When Rh on Sn's site in rutile SnO2 in P42/mnm (charge 0, spin 1/2, about D2h symmetry) is calculated with DD-PBE0 on HSE06 geometries, the total spin population on the O atoms is 0.29 electrons, the total spin population on the Rh atoms is 0.72 electrons and the total spin population on the Sn atoms is -0.01 electrons. When an ordered monolayer of the phosphonic acid C18H39O3P (R-PO(OH)2 → RPO3H* + H*, R = octadecyl, H* on a surface anion) on bare GaN(10-10) (3.04 molecules per nm², 1 per cell) is calculated with optB88-vdW on rev-vdW-DF2 geometries (remark: not checked against measurements; protons moved, so the layer isn't quite the equation's product), the SAM formation energy per molecule vs the unfunctionalized surface and gas-phase precursor (negative if exothermic) is -7.26 eV. When a complex of a Zr substitutional on Si and a Ga substitutional on Si in α-quartz SiO₂ in P3₂21 (charge 0, spin 1/2, about C1 symmetry, nucleus: Si with 4 O at 1.60 to 1.62 Å, 4.84 Å from the atom with the most spin) is calculated with r²SCAN on HSE06 geometries (remark: HSE06, which gave the structure, may spread the hole too far; the isotropic part lacks core polarization), the ²⁹Si isotropic hf coupling (Axx + Ayy + Azz)/3 is 1.03 MHz and the axial component b of the ²⁹Si hyperfine tensor (A∥ = a + 2b) is -0.13 MHz. When SiI₂OH(ads) → SiI₂(ads) + OH(ads) on Mo/Si-terminated t-MoSi₂(110) is calculated with optB88-vdW//rev-vdW-DF2 (remark: the same calculation in rev-vdW-DF2 missed its lab check), the forward activation barrier from the adsorbed reactant is 1.05 eV. We ran DFT-r2SCAN on an O atom (bonded to 2 In and 1 Ga; 3.63 Å from the defect) at an O vacancy holding two H (charge +2; as one H on metal and a hydroxyl; the missing O was bonded to 3 In and 1 Ga; nearest metals Ga at 2.0 Å, In at 2.1 Å, In at 2.2 Å, In at 2.4 Å and In at 3.6 Å) in indium gallium oxide (amorphous, 3 In per 1 Ga) (remark: not checked against measurements; a learned potential made the glass; without the cell's charged background, about 0.2 eV higher per unit of positive charge; with the core hole its sign may differ) and found that its O 1s binding energy shift without final-state effects, relative to the O average in the defect-free film is 0.52 eV and its defect-induced initial-state shift in the O 1s binding energy of the same atom is 0.10 eV. When an O atom (bonded to 3 In and 1 Zn; 3.27 Å from the defect) at an O vacancy (charge 0; the missing O was bonded to 2 In and 2 Zn; nearest metals Zn at 1.4 Å, In at 1.8 Å, Zn at 1.9 Å, In at 2.5 Å and In at 3.5 Å) in a-In–Ga–Zn–O with cation ratio In:Ga:Zn = 2:1:3 is calculated with HSE06 on r²SCAN geometries (remark: such values missed their lab check; a learned potential made the glass), the oxygen-17 quadrupolar coupling C_Q is 1.26 MHz. When interstitial Ir in a-SiCN:H with 21 at.% H (charge q = +1, EF − E_VBM = Eg/2, mean of the per-cell minimum-energy sites) is calculated with DFT-r2SCAN (remark: not checked against measurements; the glass is a bond-switching model; the guest binds to a flaw of the glass in some cells), the solution energy with bulk iridium as the reference state is -0.02 eV and the dissolution energy with respect to a free Ir atom is -7.12 eV. We ran PBEsol on HSE06 geometries on a Mn substitutional on Zn in ZnO (charge 0, spin 5/2, about C3v symmetry, nucleus: O with 3 Zn at 1.96 to 1.97 Å and 1 Mn at 2.03 Å, 2.03 Å from the atom with the most spin, mean of 3 alike) and found that its ¹⁷O Fermi contact term is -6.57 MHz, its ¹⁷O anisotropic HFCC A_aniso (A∥ = A_iso + 2A_aniso) is -0.62 MHz, its ¹⁷O quadrupolar coupling constant CQ is 1.20 MHz and its Voronoi atomic spin population ρ is 0.093 electrons. We ran r²SCAN molecular dynamics on the W primary knock-on atom (PKA) in WS₂ (2H polytype, 6-fold S-coordinated, 150-atom supercell at 0 K, r2SCAN+rVV10 lattice constants, recoil ~3° off a bond axis, pointing towards that neighbour, 3° from the nearest bond direction, 130° from the c axis, impact parameter 0.1 Å to the S atom 2.4 Å ahead, single trajectory at a 27.1 eV recoil) and found that its PE at 93.78 fs, referenced to the perfect lattice is 17.44 eV, its PE at 142.21 fs, referenced to the perfect lattice is 19.91 eV, its PE at 213.3 fs, referenced to the perfect lattice is 20.92 eV, its PE at 316.9 fs, referenced to the perfect lattice is 20.39 eV, its PE at 474.34 fs, referenced to the perfect lattice is 19.01 eV and its PE at 707.9 fs, referenced to the perfect lattice is 18.40 eV. When an In substitutional on Pb in rock-salt PbSe in Fm-3m is calculated with DFT-HSE06, the minimum In–Se interatomic distance in charge state +1 is 2.76 angstrom and the off-centre displacement of the In atom at charge +1 is 0.02 angstrom. We ran TASK on an N vacancy near the Si₃N₄-on-Si(001) interface after F addition to the defect (2.1 Å from interface 1 on the amorphous Si₃N₄ side) (remark: one site in one model; one charge is only metastable; includes a wider rearrangement of the stack; the same calculation in HSE06 missed its lab check) and found that its (-1/-2) charge transition level above the Si VBM is 2.28 eV. We ran r²SCAN on r²SCAN+rVV10 geometries on an F atom (in C2F3; bonded to C; F-C 1.37 Å; one of 2 alike) of reacted hexafluorobutadiene (split into C2F3 (on N and Si), C2F2 (on N and Si) and F (on Si)) on bare (0001)-oriented β-Si₃N₄ surface (at a coverage of 0.67/nm²) (remark: the surface is metastable, as it has a lower form; other products may be lower) and found that its Bader charge on F in the ground state is -0.63 e and its full span of initial-state F 1s XPS shifts within the set of like atoms (highest − lowest) is 0.05 eV. We ran LAK on r²SCAN+rVV10 geometries on γ-InSe in space group R3m with As on 3.12% of its Se sites, N(As) = 5.3×10²⁰ cm⁻³ (layered bulk, q = 0 dopants in a periodic supercell, site adjacent to 3 In on the −z side of its layer, cell fixed at the host r2SCAN+rVV10 lattice, dopant site 3m, spin-orbit coupling not included) (remark: not checked against measurements; another form is close in energy, and other methods may prefer it) and found that its ΔE on doping of the lowest split VBM level is -0.515 eV, its spectral weight w of the lowest-lying state split from the VB edge is 10 %, its doping-induced shift of the second-lowest sublevel of the split valence band edge is 0.147 eV and its second-lowest-sublevel spectral weight of the split valence band edge Ev is 88 %. We ran PBEsol + Kubo-Greenwood on randomly distributed substitutional Hf on W sites in W in Im-3m (3.0 defects per 100 lattice sites, static lattice, directionally averaged) (remark: the extrapolation to zero broadening is over 20% unsure; spin-orbit coupling, which is left out, would probably raise it) and found that its ρ_res is 3.9 μΩ·cm and its residual resistivity per unit defect concentration is 1.3 μΩ cm per % of sites. When RuAl (CsCl-type) Σ9[1-10](221) STGB with Ti on Ru sites (areal solute density 1.25 atoms/nm²) is calculated with r²SCAN + Landauer transport (remark: this method missed its lab check on pure metals' clean boundaries; may not be converged), the solute contribution to the specific grain boundary resistance is 0.252 fΩ m², the AR is 1.10 fΩ m², the mean electron reflection probability is 60.3 % and the area-normalised Landauer conductance, G/A is 0.5470 ×10¹⁵ S/m². When a Si atom (bonded to 1 F at 1.60 Å and 3 C at 1.88 Å; bonded to the added F; 0.8 Å into the 4H-SiC from the interface at the Si face (0001) of 4H-SiC) at a Si dangling bond (backed by three C) with added F (charge 0; at the interface at the Si face (0001) of 4H-SiC) in a stack of nitrided SiO2 on the polar faces of 4H-SiC is calculated with r²SCAN ΔSCF on HSE06 geometries (remark: atoms' shifts narrowly missed their lab check; one small model of the interface; the frozen core made Si's shifts 12% too large in test molecules), the Si 2p binding energy shift with respect to the same atom without the defect is 0.89 eV. When S on O's site in HfZrO4 in Pc (polar orthorhombic phase, Hf and Zr in alternate (001) planes, charge +3, spin 1/2, on the O site with 2 Hf and 1 Zr at a mean 2.11 Å, about C1 symmetry, nucleus: O with 2 Hf at 2.11 to 2.43 Å and 2 Zr at 2.24 to 2.27 Å, 2.54 Å from the atom with the most spin) is calculated with DFT-HSE06 (remark: this charge is never the stable one), the ¹⁷O Fermi contact term is -8.16 MHz, the ¹⁷O anisotropic HFCC A_aniso (A∥ = A_iso + 2A_aniso) is -4.10 MHz, the ¹⁷O quadrupolar coupling constant CQ is -1.14 MHz, the quadrupole asymmetry parameter is 0.62, the Voronoi atomic spin population ρ is 0.023 electrons and the Ns↑ − Ns↓ in the atom's PAW sphere is 0.001 electrons. We ran r²SCAN+rVV10//rev-vdW-DF2 on solid Ba(C5Me5)2(thf)2 (molecular crystal, space group C2/c, 4 formula units per primitive cell) (remark: the same calculation in rev-vdW-DF2 missed its lab check on differences between like compounds) and found that its molar enthalpy of sublimation at T = 298 K is 192.3 kJ mol⁻¹. We ran r²SCAN with a full core hole on an O atom (neighbours Zn at 1.95 Å (which has 4 O), Zn at 2.07 Å (4 O), In at 2.18 Å (5 O), In at 2.22 Å (5 O)) in a-In–Ga–Zn–O with cation ratio In:Ga:Zn = 3:1:2 (pristine, quenched model 6, 1 eV broadening, energies calibrated against the measured ZnO peak) (remark: such values missed their lab check; a learned potential made the glass) and found that its O K-edge onset energy (σ = 0.25 Mb) is 531.58 eV, its centre of gravity of the oxygen K-edge X-ray absorption spectrum over 528–548 eV is 538.35 eV, its O K-edge XAS peak position (1st of 3 peaks) is 535.4 eV, its position of the 2nd of 3 oxygen K-edge absorption peaks is 538.1 eV and its photon energy at the 3rd of 3 O K-edge absorption maxima is 546.0 eV. When an O atom (bonded to 1 Ga and 2 Zn; 3.09 Å from the defect) at interstitial H (charge -1; as a hydroxyl; nearest metals Ga at 2.4 Å, Ga at 2.4 Å, Ga at 2.6 Å, Ga at 2.9 Å and Ga at 3.0 Å) in gallium zinc oxide (amorphous, 2 Ga per 1 Zn) is calculated with DFT-r2SCAN (remark: not checked against measurements; a learned potential made the glass; metals trap two of the electrons; includes a lasting rearrangement of the glass; without the cell's charged background, about 0.2 eV higher per unit of positive charge; with the core hole its sign may differ), the O 1s binding energy shift without final-state effects, relative to the O average in the defect-free film is -0.36 eV and the defect-induced initial-state shift in the O 1s binding energy of the same atom is 0.03 eV. We ran LAK on r²SCAN geometries on the 84 O atoms in a-In–Ga–Zn–O with cation ratio In:Ga:Zn = 1:3:6 (sample 8, generated by quenching, no defect introduced) (remark: such values missed their lab check; a learned potential made the glass) and found that its absolute oxygen-17 quadrupolar coupling C_Q averaged over all oxygen atoms is 3.51 MHz, its average absolute nuclear quadrupole coupling constant (C_Q) of ¹⁷O for the 47 sites with 3-fold metal coordination is 4.40 MHz and its average absolute nuclear quadrupole coupling constant (C_Q) of ¹⁷O for the 37 sites with 4-fold metal coordination is 2.38 MHz. When CO2 adsorbed on Al-terminated Ni2Al3(10-11) is calculated with r²SCAN+rVV10//rev-vdW-DF2 (remark: the same calculation in rev-vdW-DF2 missed its lab check), the binding energy to the surface (negative if bound) is -2.06 eV and the E_f [H₂O(g)/CH₄(g)/H₂(g) reference] is 0.27 eV. We ran DFT-HSE06 on a complex of an interstitial Li atom and an Y substitutional on Hf in monoclinic HfO₂ in P2₁/c (charge +1, spin 1/2, about C1 symmetry, nucleus: O with 3 Hf at 2.03 to 2.18 Å, 2.75 Å from the atom with the most spin) (remark: a lower, rearranged state exists) and found that its ¹⁷O A-tensor eigenvalue of smallest magnitude is -0.37 MHz, its ¹⁷O principal hyperfine coupling constant (middle by magnitude) is -0.82 MHz, its largest-magnitude principal value of the ¹⁷O hyperfine tensor is -26.1 MHz and its core-polarization contribution to the ¹⁷O isotropic hyperfine coupling constant is 7.10 MHz. When a shorted capacitor of polar (Pca21) Hf0.5Zr0.5O2 (001) between W(110) electrodes (8 cation planes thick, ordered alloy, bcc W strained to fit the film, single domain, polarization counted from cubic fluorite, with Sn in place of all the outermost cations at its top interface) is calculated with r²SCAN+rVV10 (remark: not checked against measurements; an interface reacted; such voltages were far off in lab checks, mostly with the wrong sign), the built-in potential difference at zero D field (electron SBH, top minus bottom) is 0.38 V.